First-principles data

formula & system & theory & remark & smallest bonded Hf–O distance [Å] & longest Hf-O bond distance [Å] & r(Hf-N) [Å] & substrate–adsorbate bond distance d(Hf–O) [Å] \\
\hline
aminated monoclinic HfO$_{2}$(001) with 3.8 × 10¹⁴ cm⁻² bridging NH$_{2}$ and 3.8 × 10¹⁴ cm⁻² bridging OH & surface Hf atom (bonded to 5 O and N, and to O of the adsorbate; 1.2 Å below the adsorbate-free surface's top heavy atom) beside reacted CoCp(CO)2 (turned into C7H7CoNO2 (with NH2 from the slab, on Hf)), 0.95 nm⁻² coverage & r²SCAN+rVV10 & the surface is metastable, as it has a lower form; other products may be lower & 2.00 & 2.24 & 2.22 & 2.41 \\